MS-B86bl gives Pt2Rh [I4/mmm] a density of electronic states g(E) within roughly 0.4 eV on either side of the Fermi level of 1.586 states/eV per atom.
r²SCAN gives TiNb [Pmmn] a density of electronic states g(E) within roughly 0.4 eV on either side of the Fermi level of 1.579 states/eV per atom.
vdW-DF2 predicts that ordered Mg2.5Cd2.5Y [Pmma] (SL with (m, n) = (2, 2)) (remark: doubtful: it includes the strain energy of another functional's geometry) has a heat of formation of -0.10 eV per atom.
r2SCAN+D3(BJ) gives Al2SeSCl2 [Pm] a volume of 24.4 Å³ per atom.